Zr2PdPtCu2In2 [P-4m2] by r2SCAN -> L* 71, a* value 4, b* value 1, C* (CIELAB color) 4
hexagonal Ni2HfGa [P63/mmc] by r2SCAN -> L* 70, a* value -2, b* value -3, C* (CIELAB color) 3
tetragonal LaAgInGa2 [I-4m2] by r2SCAN -> L* 79, a* value 0.00, b* value -1, C* (CIELAB color) 1
orthorhombic Ba4PdCu3 [Pmm2] by r2SCAN -> L* 74, a* value 3, b* value 4, C* (CIELAB color) 5
tetragonal Pd6AuSb [P4/mmm] by r2SCAN -> L* 81, a* value 3, b* value 1, C* (CIELAB color) 3
Ca2Pt6AlB [R-3m] by r2SCAN -> L* 78, a* value -1, b* value 0.00, C* (CIELAB color) 1
orthorhombic Y3RhIr2Zn2Sn [Amm2] by r2SCAN -> L* 77, a* value 2, b* value -1, C* (CIELAB color) 2
tetragonal SrIr2GeSi [P4/nmm] by r2SCAN -> L* 77, a* value 6, b* value 4, C* (CIELAB color) 7
spinel CuV2S4 by r2SCAN -> L* 64, a* value -1, b* value -6, C* (CIELAB color) 6
tetragonal Rh4Al [I4/m] by r2SCAN -> L* 88, a* value 0.00, b* value 1, C* (CIELAB color) 1
CoPt [P4/nmm] by r2SCAN -> L* 87, a* value 0.00, b* value 5, C* (CIELAB color) 5
LaWC2 [Pnma] by r2SCAN -> L* 71, a* value 0.00, b* value 1, C* (CIELAB color) 1
monoclinic Sc6C2AsS3 [C2/m] by r2SCAN -> L* 68, a* value -2, b* value 5, C* (CIELAB color) 5
hexagonal Ti6GaSb2 [P-62m] by r2SCAN -> L* 74, a* value 5, b* value -4, C* (CIELAB color) 7
monoclinic Ca2MgIr2Sn3 [Cm] by r2SCAN -> L* 72, a* value 0.00, b* value 2, C* (CIELAB color) 2
monoclinic PdBiSb [P21/m] by r2SCAN+rVV10 -> L* 83, a* value -1, b* value 1, C* (CIELAB color) 1
TiCu2Ga3 [Cmmm] by r2SCAN -> L* 77, a* value 1, b* value -2, C* (CIELAB color) 3
tetragonal Au2Al2Sn [I4/mmm] by r2SCAN -> L* 90, a* value -2, b* value 3, C* (CIELAB color) 4
rock-salt tin monophosphide [Fm-3m] by r2SCAN -> L* 85, a* value -2, b* value -3, C* (CIELAB color) 4
orthorhombic dicobalt phosphide by r2SCAN -> L* 77, a* value -1, b* value 1, C* (CIELAB color) 1
Cu2MnIn [Fm-3m] by r2SCAN -> L* 71, a* value 25, b* value 7, C* (CIELAB color) 26
cubic ScCoPdAl [F-43m] by r2SCAN -> L* 76, a* value -7, b* value 10, C* (CIELAB color) 12
orthorhombic Ca2CuP [Amm2] by r2SCAN -> L* 68, a* value 3, b* value 4, C* (CIELAB color) 6
cubic PrRu4Sb12 [Im-3] by r2SCAN -> L* 76, a* value -1, b* value -4, C* (CIELAB color) 4